DFT results

Q: What does DFT (PBE) give for ScInAl2N4 (I-4) (+1% biaxial strain in the (001) plane)?
A: The lattice constant a is 4.773 Å, the c-axis lattice parameter is 9.021 Å, the mass density is 4.359 g cm⁻³, the mean NN distance is 1.977 Å, the minimum first-shell distance around In is 2.192 Å and the distance from In to its farthest first-shell neighbor is 2.192 Å.